At the RPBE level, substitutional lithium (Li_Fe) in α-elemental iron (remark: this method missed its lab check) shows a relaxation volume of 1.4 Å³, a slope of the formation energy with tensile biaxial strain in the (110) plane of -17 meV/% and a slope of the formation energy with tensile strain under uniaxial stress along [100] of -4 meV/%.
At the RPBE//rev-vdW-DF2 level, the reaction CHC(CH)O* → CHCO* + CH* on Ru(10-15) shows an activation barrier from the adsorbed reactant of 0.89 eV.
At the DFT-PBEsol level, polar orthorhombic (Pca21) ZrO2 with Ca on 3.12% of the cation sites and compensating vacancies on 1.56% of the O sites (Zr31CaO63 SQS (one configuration), (111) film, in-plane strain -3% biaxial, single domain, long axis labelled 1, polarization axis labelled 3 with its sense taken from the fluorite parent) (remark: not checked against measurements) shows a piezoelectric constant d33,f of a clamped film (along its normal) of -6.86 pm/V.
According to PBE0-D3(BJ)//ωB97X-D3(BJ), the gas-phase dissociative ionization e⁻ + SbEt2 → SbEt + C2H5⁺ + 2 e⁻ (remark: not checked against measurements) has a thermochemical threshold energy at 0 K of 10.24 eV.